tetragonal Pd7In in I4/mmm, tetragonal, -3% uniaxial strain along [001] by DFT (r2SCAN) => mean ε_trans 1.390 %
trigonal Bi2SiN2O2 in P-3m1, trigonal by SCAN => direction-averaged hole mass mh (harmonic mean) 1.186 m_e, median optical transition energy E_med 4.828 eV